DFT results

crystal & space group & system & functional & distance from the Sb atom to its nearest neighbour, P (charge +2) [Å] & displacement of the Sb atom from the lattice site (charge +2) [Å] & distance from the Sb atom to its nearest neighbour, P (charge 0) [Å] & displacement of the Sb atom from the lattice site (charge 0) [Å] & distance from the Sb atom to its nearest neighbour, P (charge -1) [Å] & displacement of the Sb atom from the lattice site (charge -1) [Å] \\
\hline
ordered In₀.₂₅Al₀.₇₅P & P4̄3m, no. 215 & Sb_Al, an ordered alloy & DD-RSH-CAM & 2.49 & 0.01 & 2.62 & 0.14 & 2.57 & 0.75 \\